Al2 La1 Y4, (11-20) slab, slab thickness of about 8 Å, indexed in the ordered cell, Al atoms nearest the surface replaced with In
functional: PBEsol
work function: 3.4 eV

SnGeBi4Te8 (Cm), sheet, 2 layers
functional: r2SCAN+D3(BJ)
remark: doubtful
work function: 5.3 eV

Ti2MoGe6 (C222), (001) surface, 20.1 Å film
functional: HSE12
work function: 4.0 eV

Ga3 Ru1 Zr2 (P6_3/mmc), (10-10) facet, 9.0-Å-thick slab
functional: HSE06
work function: 3.7 eV

D03-type V3Al, (110) facet, 4.2-Å-thick slab
functional: r2SCAN
work function: 4.4 eV

Cu3 Pt1 Zn1 (C2/m), (100) facet, 8.2-Å-thick slab
functional: HSE06
work function: 4.2 eV

YNiP2 (I-4m2), (100) surface, 5.7 Å film
functional: r2SCAN
work function: 3.9 eV

ordered Mg2Si0.25Sn0.75, (111) slab, t ≈ 12 Å, outermost Mg atoms replaced with Cd
functional: PBEsol
work function: 3.9 eV

Au1 Ga1 Zr1, (11-20) slab, t ≈ 9 Å, outermost Au atoms replaced with Ag
functional: HSEsol
work function: 4.5 eV

Al3 Cu1 Ti2 (P6_3/mmc), (10-10) facet, 4.4-Å-thick slab
functional: r2SCAN+D3(BJ)
work function: 4.1 eV

Cu2 Ga1 Ti1 (Fm-3m), (110) facet, 8.4-Å-thick slab
functional: LDA
work function: 4.9 eV

Al5 Cu2 Ni2 Ru1, (110) slab, slab thickness of about 8 Å, indexed in the ordered cell, Al atoms nearest the surface replaced with Pt
functional: PBEsol
work function: 5.1 eV

Au3 Cu1 (I4/mmm), (100) facet, 9.9-Å-thick slab
functional: r2SCAN+SOC
work function: 4.9 eV

F1 P1 Ru1 Sr1 (P4/nmm), (100) facet, 10.0-Å-thick slab
functional: vdW-DF3-opt1
work function: 3.8 eV

Hf3 Sb1 (I-4), (110) facet, 15.7-Å-thick slab
functional: HSE03
work function: 3.6 eV

Ga1 Pt5 Zn4 (P4/mmm), (101) facet, 11.2-Å-thick slab
functional: HSE06
work function: 4.7 eV

Cu2 S4 V1, Cl substituting for S in a sheet, substitution level 1/16
functional: vdW-DF-cx
remark: doubtful
work function: 5.8 eV

B1 Co2 Ge1 Y1 (I4mm), (100) facet, 3.7-Å-thick slab
functional: PBEsol
work function: 3.9 eV

P2 Ru1 Sc6 (P-62m), (10-10) facet, 6.2-Å-thick slab
functional: LDA
work function: 2.4 eV

Mg5In (Amm2), (100) surface, 9.7 Å film
functional: TM
work function: 3.6 eV

Hf4 Sc1 Zn5 (P4/mmm), (110) facet, 6.9-Å-thick slab
functional: PBEsol
work function: 4.2 eV

Pt1 Y6 Zn5 (Cmmm), (010) facet, 22.3-Å-thick slab
functional: HSE06
work function: 3.6 eV

Al3 Ca3 Ni1 Si2 (P-62m), (10-10) facet, 11.8-Å-thick slab
functional: HSE06
work function: 3.0 eV

B6 Hf1 Sc2 (P6/mmm), (10-10) facet, 9.4-Å-thick slab
functional: r2SCAN+SOC
work function: 3.7 eV

C3 Hf2 Zr1 (I4/mmm), (100) facet, 9.8-Å-thick slab
functional: HSE06
work function: 3.3 eV

Hf1 Ni1 Si2 Ta1 (C2/m), (010) facet, 5.7-Å-thick slab
functional: HSE06
work function: 4.5 eV

Ru1 V1 W1, (100) slab, t ≈ 8 Å, outermost Ru atoms replaced with Fe
functional: PBEsol
work function: 4.0 eV

Ge1 La1 N1 Ni1 (P4/nmm), (100) facet, 3.8-Å-thick slab
functional: EV93
work function: 2.5 eV

Ba1 Cu2 Mg1 (R-3m), (11-20) facet, 6.8-Å-thick slab
functional: PBEsol
work function: 3.0 eV

Cu2 Hf1 (I4/mmm), (110) facet, 11.5-Å-thick slab
functional: PBEsol
work function: 4.4 eV

As5 Hf1 La4 (I4), (100) facet, 18.8-Å-thick slab
functional: HSE06
work function: 3.2 eV

Ge2 Ni1 Pd2 Ru1 (P4_2/nmc), (001) facet, 19.1-Å-thick slab
functional: HSE06
work function: 4.6 eV